DFT results

Al₂As₃In₃Sb₂ (space group R3m, no. 160), uniaxially strained by +2% along [11̄00]
functional: GGA-PBEsol
volume: 28.7 Å³ per atom

AsNi₅Si (space group P4/mmm, no. 123)
functional: LDA
volume: 11.2 Å³ per atom

Ba3Lu2S6 (space group I4/mmm)
functional: r2SCAN+D3(BJ)
volume: 28.9 Å³ per atom

K2Na2Cd4BiAs3 (space group I4mm)
functional: r²SCAN
volume: 27.5 Å³ per atom